crystal & symmetry & system & method & remark & result \\
\hline
tetragonal Pt₂Pd₃ intermetallic & I4/mmm & - & HSE06 & - & lowest optical phonon frequency at Γ (imaginary shown as negative) 66.38 cm⁻¹ \\
cubic PuRh₃ intermetallic & Pm3̄m & biaxially strained by +3.6% in the (111) plane, cell otherwise fixed & PBEsol & - & lowest optical phonon frequency at Γ (imaginary shown as negative) 53.96 cm⁻¹ \\
ZrV5C4 & P3m1 & on the lattice of ZrTi5C4 & MS1 & doubtful: a control may not isolate what it is meant to, or may not be quite as described & average DOS within approximately ±0.2 eV of the Fermi level 0.644 states/eV per atom \\
cubic titanium platinum boride (Ti₂Pt₆B) & Fm3̄m & - & r²SCAN & - & volumetric mass density 15.98 g/cc; mean distance to the closest neighbouring atom 2.265 angstrom; length of lattice vector a 8.098 angstrom; mean distance between the Pt site and its first-shell neighbors 2.094 angstrom \\
Ti2CoRuSi2 & R3m & - & PBEsol+SOC & - & calculated E_gap 0.00 eV \\
trigonal MgCd₃SSe₃ & P3m1 & biaxially strained by -4.5% in the (0001) plane, cell otherwise fixed & vdW-DF3-opt1 & - & harmonic average of the effective mass of holes over crystal directions 0.277 m_0 \\
hexagonal CaCdOS & P6₃mc & - & PBEsol+D3(BJ) & without LO-TO splitting & highest-frequency Γ mode without LO–TO splitting 561 cm⁻¹ \\
Kr & P63/mmc & - & rVV10 & - & atomic volume 42.2 Å^3/atom \\
monoclinic Be₂Si₂BiAs₃ & C2 & - & SevenNet-l3i5 (machine-learned potential) & - & enthalpy of formation -0.02 eV atom⁻¹ \\
orthorhombic lead magnesium zinc telluride (PbMg₂ZnTe₄) & Pmm2 & - & PBEsol & without LO-TO splitting & highest-frequency Γ mode without LO–TO splitting 253 cm⁻¹ \\
tetragonal zirconium niobium silver antimonide (ZrNbAg₁₂Sb₂) & I4/mmm & - & HSE06 & - & calculated E_gap 0.00 eV \\
tetragonal Pu₃Sn intermetallic & P4mm & - & rev-vdW-DF2 & - & average DOS within approximately ±0.4 eV of the Fermi level 3.225 states/eV per atom; max. atomic spin moment m_s 5.160 Bohr magnetons \\